Computed values

the Zr-Pd-In compound Zr₂PdIn (P4/mmm, #123) was studied in SevenNet-l3i5 (machine-learned potential), where its isotropic shear modulus μ (Hill approximation) equals 28.14 GPa, its Hill-averaged Young's modulus equals 75.32 GPa, its elastic stiffness c11 equals 119.1 GPa, its elastic stiffness c12 equals 61.80 GPa, its elastic stiffness c13 equals 57.44 GPa and its elastic stiffness c33 equals 108.0 GPa.
Within HSE06+D3, ZrAs₂O₆F₂ (P3̄m1, #164) is found to have a cell parameter a of 5.683 Å, a ρ of 3.655 g/cm³, an average nearest-neighbor distance of 1.700 Å, a shortest F nearest-neighbour distance of 1.705 Å and a maximum first-shell bond length around fluorine of 1.705 Å.